* LaZn2Ge2 (space group I4/mmm, no. 139): r²SCAN real part of the dielectric constant at a wavelength of 633 nm -0.51, ε″(633 nm) 28
* Pt4SnGe (space group C2/c): r²SCAN density of states at the Fermi level with spin-orbit coupling 0.19 per eV per atom